r2SCAN + Landauer transport run on Al on the Ni site at the Σ3 (112)[1-10] symmetric tilt grain boundary of CsCl-type NiAl, segregant areal density 4.98 nm^-2 (remark: this method missed its lab check on pure metals' clean boundaries; the solute changed the boundary's structure; may not be converged) finished: RA_doped − RA_clean = 0.239 fΩ m², resistance–area product (RA) = 0.529 fΩ m², mean probability of electron backscattering at the interface = 35.7 %, Landauer conductance per unit cross-sectional area = 0.6735 ×10¹⁵ S/m²
HSE06 run on diamond cubic elemental silicon, N at a substitutional site, N↑ − N↓ equivalent to 1 μB at q = 0 and 0 μB at q = -1 (remark: such values missed their lab check) finished: Franck–Condon shift d_FC in charge state 0, from the geometry of charge state -1 = 0.27 eV, electron–phonon coupling strength (Huang–Rhys factor) in charge state 0, from the geometry of charge state -1 = 12, effective phonon energy ħΩ in charge state 0, along the 0/-1 configuration coordinate = 24 meV, Franck–Condon shift d_FC in charge state -1, from the geometry of charge state 0 = 0.18 eV, electron–phonon coupling strength (Huang–Rhys factor) in charge state -1, from the geometry of charge state 0 = 8.5, effective phonon energy ħΩ in charge state -1, along the 0/-1 configuration coordinate = 21 meV
r2SCAN + Boltzmann transport with a constant mean free path run on GePdY (Imm2), relaxed using the r2SCAN functional, a the shortest axis and b the longest (remark: this method missed its lab check; so anisotropic that a polycrystal's value can lie far from the mean) finished: weak-field ordinary Hall coefficient at 295 K with the magnetic field along the a axis = 1.20 ×10⁻¹⁰ m³/C, ordinary Hall coefficient R_0 at 295 K in a weak field parallel to b (negative for electron-like carriers) = 6.85 ×10⁻¹⁰ m³/C, ordinary Hall resistivity per unit field ρ_H/B at 295 K for weak B along c (negative for electron-like conduction) = 6.82 ×10⁻¹⁰ m³/C, direction-averaged ordinary low-field Hall coefficient R_H at 295 K (negative for electrons) = 4.96 ×10⁻¹⁰ m³/C
r2SCAN-D4//ωB97X-D3(BJ) run on I⁻ production by DEA to gas-phase BH₂I with BH₂ as the neutral fragment (remark: not checked against measurements) finished: 0 K thermochemical threshold energy = 0.63 eV
ωB97M-V//ωB97X-D3(BJ) run on gas-phase dissociative ionization e⁻ + SiI(OMe)3 → SiI(OMe)2⁺ + OCH3 + 2 e⁻ (remark: not checked against measurements) finished: 0 K thermochemical threshold energy = 11.57 eV
ωB97X-D3(BJ) run on gaseous InMe(CF3)⁺, singlet, cation of: methyl(trifluoromethyl)indium finished: ZPE = 1.359 eV
HSE06 on r2SCAN geometries run on indium zinc oxide (amorphous, 1 In per 2 Zn), O atom (bonded to 1 In and 3 Zn; 3.69 Å from the defect) at an O vacancy holding two H (charge 0; as two H on metals; the missing O was bonded to 2 In and 2 Zn; nearest metals Zn at 1.9 Å, In at 2.1 Å, In at 2.2 Å, Zn at 3.0 Å and Zn at 3.3 Å) (remark: such values missed their lab check; a learned potential made the glass) finished: ¹⁷O quadrupole coupling constant (C_Q) = -3.23 MHz
r2SCAN+rVV10 with HSE06 band edges run on zinc-blende indium monophosphide, Ru interstitial (remark: a lower state may be missing; a charge may not be stable) finished: highest stable charge q = 2 e